Simulation summary

ωB97M-V/C-PCM//B3LYP-D4 run on Si–N bond cleavage in the silicon nitride cluster model Si(NH2)2F-NHSiH3 by HF with HCl in aqueous solution, 3 further explicit waters, etchant at 1 mol/L, its parts already together, associative path (remark: this method missed its lab check) finished: ΔGRC relative to isolated reactants (T = 25 °C) = -19.8 kJ mol⁻¹, Gibbs free energy difference ΔG at 25 °C of transition state 1 (Si-F formation accompanied by H transfer) with respect to the sum of the isolated reactants = -11.4 kJ mol⁻¹, Gibbs free energy of the first intermediate (adduct) relative to the separated reactants at 25 °C = -68.3 kJ mol⁻¹, ΔG of TS2 vs. separated reactants (H transfer, 25 °C) = -51.4 kJ mol⁻¹, ΔG(IM2) relative to isolated reactants (adduct, T = 25 °C) = -78.0 kJ mol⁻¹, relative Gibbs energy of the third transition state (Si-O bond formation, 25 °C, separated reactants = 0) = -66.2 kJ mol⁻¹
r2SCAN-D4/SMD//B3LYP-D4 run on Si etch reaction in which OH⁻(aq) accompanied by N(CH3)4⁺(aq) cleaves the Si-Si bond of the model cluster SiH(SiH3)2-SiH3, 3 further explicit waters, etchant at 1 mol/L, its parts already together, associative path (remark: this method missed its lab check) finished: ΔGRC relative to isolated reactants (T = 25 °C) = 29.6 kJ mol⁻¹, Gibbs free energy of the first transition state (Si-O bond formation) relative to the separated reactants at 25 °C = 50.2 kJ mol⁻¹, Gibbs free energy of the first intermediate (adduct) relative to the separated reactants at 25 °C = 35.0 kJ mol⁻¹, Gibbs free energy of TS2 (Si–Si bond cleavage) relative to the separated reactants at 25 °C = 61.6 kJ mol⁻¹, Gibbs free energy of the second intermediate (bond cleaved, new group on the central atom) relative to the separated reactants at 25 °C = 45.8 kJ mol⁻¹, G(product complex) − G(separated reactants) at 25 °C = -51.9 kJ mol⁻¹
ωB97M-V/C-PCM//B3LYP-D4 run on the aqueous cleavage of the Sn-O bond of Sn(OH)3-OSi(OH)3 (a cluster model of a silicate of Sn) by OH⁻, 3 further explicit waters, etchant at 1 mol/L, hydrolysis (remark: this method missed its lab check; includes the metal's uptake of water; the metal may hold too few waters; forms with a further bridge, which can be much lower, were left out) finished: ΔGRC relative to isolated reactants (T = 25 °C) = -117.5 kJ mol⁻¹, G(product complex) − G(separated reactants) at 25 °C = -96.3 kJ mol⁻¹
r2SCAN-D4/SMD//B3LYP-D4 run on aqueous-phase Ge–H bond breaking by the OH⁻ ion in GeH(GeH3)2-H (a molecular model of germanium), 6 further explicit waters, etchant at 1 mol/L, direct path with no adduct (remark: this method missed its lab check) finished: ΔGRC relative to isolated reactants (T = 25 °C) = 28.3 kJ mol⁻¹, intermediate free energy referenced to the free reactants (bond broken, entering group bonded to the centre, 25 °C) = 105.4 kJ mol⁻¹, ΔG of TS2 vs. separated reactants (H transfer, 25 °C) = 100.2 kJ mol⁻¹, G(product complex) − G(separated reactants) at 25 °C = 16.7 kJ mol⁻¹
ωB97M-V/C-PCM//B3LYP-D4 run on the aqueous cleavage of the Si-N bond of Si(OH)2-NH in the ring Si(OH)2NH(SiH2NH)2 (a cluster model of silicon nitride) by HF, 3 further explicit waters, etchant at 1 mol/L, associative path (remark: this method missed its lab check) finished: ΔGRC relative to isolated reactants (T = 25 °C) = 27.8 kJ mol⁻¹, Gibbs free energy of the first transition state (Si-F bond formation) relative to the separated reactants at 25 °C = 44.8 kJ mol⁻¹, G(adduct intermediate) − G(separated reactants) at 25 °C = -1.9 kJ mol⁻¹, Gibbs energy of the Si–N cleavage transition state (TS2) at 25 °C measured from the reactants at infinite separation = -6.5 kJ mol⁻¹, G(product complex) − G(separated reactants) at 25 °C = -48.0 kJ mol⁻¹
ωB97M-V/SMD//B3LYP-D4 run on Si–Si cleavage through HF-assisted water attack on Si(OH)3-SiH3 (a molecular model of silicon) in aqueous solution, 3 further explicit waters, etchant at 1 mol/L, associative path (remark: this method missed its lab check) finished: ΔGRC relative to isolated reactants (T = 25 °C) = 21.6 kJ mol⁻¹, G(adduct intermediate) − G(separated reactants) at 25 °C = 66.0 kJ mol⁻¹, Gibbs free energy change from the separate reactants to transition state 2 (Si–Si bond rupture with 5 H transfers) at 25 °C = 105.4 kJ mol⁻¹, G(product complex) − G(separated reactants) at 25 °C = -93.6 kJ mol⁻¹
ωB97M-V/SMD//B3LYP-D4 run on aqueous cleavage of the Si-O bond of SiF2-O in the ring SiF2O(SiH2O) (a cluster model of strained SiO2) by water, 3 further explicit waters, in pure water, associative path (remark: this method missed its lab check) finished: ΔGRC relative to isolated reactants (T = 25 °C) = 25.7 kJ mol⁻¹, Gibbs free energy of the first intermediate (adduct) relative to the separated reactants at 25 °C = -31.7 kJ mol⁻¹, ΔG(IM2) relative to isolated reactants (adduct, T = 25 °C) = -38.7 kJ mol⁻¹, G(product complex) − G(separated reactants) at 25 °C = -110.5 kJ mol⁻¹
ωB97M-V/C-PCM//B3LYP-D4 run on the aqueous cleavage of the Si-C bond of Si(CH2SiH3)F2-CH2SiH3 (a cluster model of SiC or SiCO) by HF, 3 further explicit waters, etchant at 1 mol/L, associative path (remark: this method missed its lab check) finished: ΔGRC relative to isolated reactants (T = 25 °C) = 37.7 kJ mol⁻¹, Gibbs free energy difference ΔG at 25 °C of transition state 1 (Si-F formation accompanied by H transfer) with respect to the sum of the isolated reactants = 50.1 kJ mol⁻¹, G(adduct intermediate) − G(separated reactants) at 25 °C = 52.7 kJ mol⁻¹, Gibbs free energy change from the separate reactants to transition state 2 (Si–C bond rupture with 2 H transfers) at 25 °C = 163.8 kJ mol⁻¹, G(product complex) − G(separated reactants) at 25 °C = -36.0 kJ mol⁻¹
ωB97M-V/C-PCM//B3LYP-D4 run on the aqueous cleavage of the Sn-O bond of Sn(CH3)(OH)2-OSn(OH)2CH3 (a cluster model of a tin-oxo resist) by HF with H3O⁺, 3 further explicit waters, etchant at 1 mol/L, its parts already together, a path on which the metal first binds the new group (remark: this method missed its lab check; includes the metal's uptake of water; the metal may hold too few waters; forms with a further bridge, which can be much lower, were left out) finished: ΔGRC relative to isolated reactants (T = 25 °C) = -65.9 kJ mol⁻¹, Gibbs free energy of the first transition state (Sn-F bond formation) relative to the separated reactants at 25 °C = -13.6 kJ mol⁻¹, free energy at 25 °C of the intermediate with the bond unbroken and a new non-aqua ligand on the metal centre, relative to the isolated reactants = -88.1 kJ mol⁻¹, Gibbs energy of the Sn–O cleavage transition state (TS2) at 25 °C measured from the reactants at infinite separation = -46.8 kJ mol⁻¹, G(product complex) − G(separated reactants) at 25 °C = -55.5 kJ mol⁻¹
PBE0-D3(BJ)/SMD//B3LYP-D4 run on OH⁻-induced rupture of the Ge–H bond of Ge(OH)3-H in aqueous media, 3 further explicit waters, etchant at 1 mol/L, associative path (remark: this method missed its lab check) finished: ΔGRC relative to isolated reactants (T = 25 °C) = 3.5 kJ mol⁻¹, Gibbs free energy difference ΔG at 25 °C of transition state 1 (Ge-O formation accompanied by H transfer) with respect to the sum of the isolated reactants = 30.0 kJ mol⁻¹, Gibbs free energy of the first intermediate (adduct) relative to the separated reactants at 25 °C = 11.5 kJ mol⁻¹, Gibbs energy of the Ge–H cleavage transition state (TS2) at 25 °C measured from the reactants at infinite separation = 86.8 kJ mol⁻¹, Gibbs free energy of the second intermediate (bond cleaved, new group on the central atom) relative to the separated reactants at 25 °C = 74.1 kJ mol⁻¹, ΔG(separated reactants → H-transfer TS3) at 25 °C = 77.2 kJ mol⁻¹
PBE0-D3(BJ)/SMD//B3LYP-D4 run on Si–N hydrolysis (cluster: Si(OH)3-N(CH3)2, model for: SiCN, reagent and solvent: water), 3 further explicit waters, in pure water, associative path (remark: this method missed its lab check) finished: ΔGRC relative to isolated reactants (T = 25 °C) = -4.5 kJ mol⁻¹, ΔG_TS1 vs. isolated reactants (Si–O bond making plus 2 H transfers, T = 25 °C) = 47.3 kJ mol⁻¹, G(adduct intermediate) − G(separated reactants) at 25 °C = -12.7 kJ mol⁻¹, Gibbs free energy of TS2 (Si–N bond cleavage with H transfer) relative to the separated reactants at 25 °C = 1.5 kJ mol⁻¹, G(product complex) − G(separated reactants) at 25 °C = -57.8 kJ mol⁻¹
ωB97M-V/SMD//B3LYP-D4 run on cleavage of the Ge–Sn bond by aqueous HF2⁻ in the Ge(OH)3-SnH3 cluster model of GeSn, 3 further explicit waters, etchant at 1 mol/L, associative path (remark: this method missed its lab check) finished: ΔGRC relative to isolated reactants (T = 25 °C) = 18.4 kJ mol⁻¹, Gibbs free energy of the first transition state (Ge-F bond formation) relative to the separated reactants at 25 °C = 39.4 kJ mol⁻¹, Gibbs free energy of the first intermediate (adduct) relative to the separated reactants at 25 °C = 34.7 kJ mol⁻¹, Gibbs energy of the Ge–Sn cleavage transition state (TS2) at 25 °C measured from the reactants at infinite separation = 109.8 kJ mol⁻¹, Gibbs free energy of the second intermediate (bond cleaved, new group on the central atom) relative to the separated reactants at 25 °C = 99.1 kJ mol⁻¹, Gibbs free energy of TS3 (Ge–F bond formation with H transfer) relative to the separated reactants at 25 °C = 109.1 kJ mol⁻¹
PBE0-D3(BJ)/SMD//B3LYP-D4 run on Si-Si cleavage reaction between F⁻(aq) and the Si(OH)F2-SiH3 cluster model of silicon, 3 further explicit waters, etchant at 1 mol/L, associative path (remark: this method missed its lab check) finished: ΔGRC relative to isolated reactants (T = 25 °C) = 9.6 kJ mol⁻¹, Gibbs free energy of the first intermediate (adduct) relative to the separated reactants at 25 °C = -5.3 kJ mol⁻¹, Gibbs free energy of TS2 (Si–Si bond cleavage) relative to the separated reactants at 25 °C = 65.7 kJ mol⁻¹, Gibbs free energy of the second intermediate (bond cleaved, new group on the central atom) relative to the separated reactants at 25 °C = 44.5 kJ mol⁻¹, ΔG(TS3, 2 H transfers) vs. separated reactants at 25 °C = 45.4 kJ mol⁻¹, G(product complex) − G(separated reactants) at 25 °C = -100.6 kJ mol⁻¹
ωB97M-V/C-PCM//B3LYP-D4 run on Ge–O bond cleavage in GeCl3-OGeH3 (a cluster model of GeO2) by F⁻ in aqueous solution, 3 further explicit waters, etchant at 1 mol/L, associative path (remark: this method missed its lab check) finished: ΔGRC relative to isolated reactants (T = 25 °C) = 49.2 kJ mol⁻¹, Gibbs free energy of the first intermediate (adduct) relative to the separated reactants at 25 °C = -19.5 kJ mol⁻¹, ΔG_TS2 relative to the free reactants (Ge-O bond forming, T = 25 °C) = -9.9 kJ mol⁻¹, ΔG(IM2) relative to isolated reactants (adduct, T = 25 °C) = -30.4 kJ mol⁻¹, ΔG(TS3, 3 H transfers) vs. separated reactants at 25 °C = -8.1 kJ mol⁻¹, Gibbs free energy of the third intermediate (adduct) relative to the separated reactants at 25 °C = -35.9 kJ mol⁻¹
r2SCAN-D4/SMD//B3LYP-D4 run on the aqueous cleavage of the Ga-As bond of Ga(OH)2(H2O)-AsH2 (a cluster model of GaAs) by water, 1 further explicit water, in pure water, hydrolysis (remark: this method missed its lab check; includes the metal's uptake of water; the metal may hold too few waters) finished: ΔGRC relative to isolated reactants (T = 25 °C) = -3.9 kJ mol⁻¹, Gibbs energy of the first transition state relative to the separated reactants (3 H transfers, 25 °C) = 60.1 kJ/mol, ΔG of INT relative to isolated reactants at 25 °C (bond uncleaved, no new non-water ligand on the metal) = 26.6 kJ mol⁻¹, Gibbs energy of the second transition state relative to the separated reactants (Ga-O forms and Ga-As breaks, 25 °C) = 55.0 kJ/mol, G(product complex) − G(separated reactants) at 25 °C = 12.4 kJ mol⁻¹
LC-ωPBE-D3(BJ)/SMD//B3LYP-D4 run on the aqueous cleavage of the Si-O bond of Si(OH)F2-OSi(OH)3 (a cluster model of SiO2) by F⁻, 3 further explicit waters, etchant at 1 mol/L, associative path (remark: this method missed its lab check) finished: ΔGRC relative to isolated reactants (T = 25 °C) = -6.5 kJ mol⁻¹, Gibbs free energy of the first transition state (Si-F bond formation) relative to the separated reactants at 25 °C = 15.7 kJ mol⁻¹, Gibbs free energy of the first intermediate (adduct) relative to the separated reactants at 25 °C = -20.8 kJ mol⁻¹, ΔG_TS2 relative to the free reactants (Si-O bond forming, T = 25 °C) = 19.1 kJ mol⁻¹, ΔG(IM2) relative to isolated reactants (adduct, T = 25 °C) = 11.9 kJ mol⁻¹, TS3 free energy relative to infinitely separated reactants (Si–O scission with 3 H transfers, T = 25 °C) = 45.8 kJ mol⁻¹